Computed values

At the r2SCAN level, a Sb-on-Sn substitution (site 1 of 2) in tetragonal La$_8$Sn$_5$P (lanthanum tin phosphide) (space group I$\bar{4}$) (1 of 10 replaced) shows a DOS within ~0.4 eV of E$_F$ of 0.697 states/eV per atom.
At the PBEsol level, a neutral Co-on-Si antisite defect (site 1 of 5) in monoclinic CoNi$_4$Si$_{10}$ (cobalt nickel silicide) (space group C2/m) (45-atom supercell) shows a DOS within ~0.4 eV of E$_F$ of 0.281 states/eV per atom.